v2-sregTM predicts that tetragonal Ir₂Co₂SiGe in P4mm (superlattice with a 1 + 1 repeat) has a spin polarization ratio near the Fermi energy of -24.33 % and a largest single-site spin moment (m_max) of 1.040 Bohr magnetons.